Simulation summary

r²SCAN+rVV10 predicts that BaIr2Ge2 [I4/mmm] has a mass density of 10.60 g/cm^3, a formation energy with respect to competing phases of -94 meV atom⁻¹, an atomization energy per atom of 5.80 eV/atom and a N(EF) of 0.20 per eV per atom.

HSE06 predicts that InOCl [Pmmn] has a computed Eg (direct) of 4.27 eV.

r2SCAN predicts that Nd2O2Se [P-3m1] has a shear modulus of 58 GPa and a modulus of elasticity in tension of 147 GPa.

DD-r²SCANH predicts that Mg2ScAlO5 [R3m] has a lowest direct band-to-band transition energy minus band gap in DD-r2SCANH of 0.00 eV.